DFT results

Task: estimate the r²SCAN ΔSCF result for a Ga atom (neighbours O at 1.81, 1.82 and 1.92 Å; H at 1.65 Å; nearest metal In at 3.14 Å; 1.65 Å from the defect) at an O vacancy holding one H (charge +1; as H on metal; the missing O was bonded to 2 In and 1 Ga; nearest metals Ga at 1.7 Å, In at 2.0 Å, In at 2.4 Å, Ga at 3.3 Å and Zn at 3.8 Å) in InGaZnO4 (amorphous, low density, 4.75 g/cm³) (remark: not checked against measurements; a learned potential made the glass; without the cell's charged background, about 0.2 eV higher per unit of positive charge).
Answer: core-level Ga 2p binding-energy shift (relative to its element's mean in the defect-free film) 0.44 eV

Q: What does LAK ΔSCF on r²SCAN geometries give for a Ga atom (neighbours O at 1.85, 1.92, 1.93 and 2.03 Å; H at 1.67 Å; nearest metal Zn at 2.84 Å; 1.67 Å from the defect) at interstitial H (charge -1; as H on metal; nearest metals Ga at 1.7 Å, Zn at 1.7 Å, Ga at 2.5 Å, Zn at 2.7 Å and Ga at 3.0 Å) in In-Ga-Zn oxide (amorphous, 1:2:1 metal atomic ratio) (remark: not checked against measurements; a learned potential made the glass; usually not the lowest form at this charge; includes a lasting rearrangement of the glass; without the cell's charged background, about 0.2 eV higher per unit of positive charge)?
A: The core-level Ga 2p binding-energy shift (relative to its element's mean in the defect-free film) is 0.17 eV.

Q: What does r²SCAN ΔSCF give for a phosphorus dopant on a gallium site in zinc-blende gallium arsenide (charge +2, atom: Ga with 4 As at 2.43 to 2.53 Å, 4.0 Å from the defect) (remark: such values missed their lab check, which had only other elements; one k-point can split like atoms by about 0.3 eV)?
A: The core-level Ga 2p binding-energy shift (relative to the perfect crystal) is 0.52 eV, the initial-state part of the Ga 2p shift (relative to the perfect crystal) is 0.54 eV and the final-state (screening) part of the Ga 2p shift (relative to the perfect crystal) is -0.02 eV.

Q: What does PBEsol ΔSCF on HSE06 geometries give for a Ga atom (bonded to 3 As at 2.57 to 2.81 Å; 2.7 Å from the defect's centre; 2.4 Å into the In0.5Ga0.5As from the interface) at O on As's site with added H (charge 0; 4.4 Å into the In0.5Ga0.5As from the interface) in a stack of As-terminated In0.5Ga0.5As(001) capped with Al2O3 (remark: atoms' shifts narrowly missed their lab check; one small model of the interface; the alloy is an ordered stand-in)?
A: The core-level Ga 2p binding-energy shift (relative to the mean line inside the In0.5Ga0.5As without the defect) is -0.37 eV, the initial-state part of the Ga 2p shift (relative to the mean line inside the In0.5Ga0.5As without the defect) is -0.58 eV and the final-state (screening) part of the Ga 2p shift (relative to the mean line inside the In0.5Ga0.5As without the defect) is 0.21 eV.